Simulation summary

At the HSE06 level, Y_Mo+V_Te defect complex in free-standing 2H-MoTe₂ single layer (remark: such sites, shapes and spins missed their lab check) shows a d_min(Y–Te) in charge state -2 of 2.93 Å and a q_Bader(Y), charge state -2 of 1.67 e.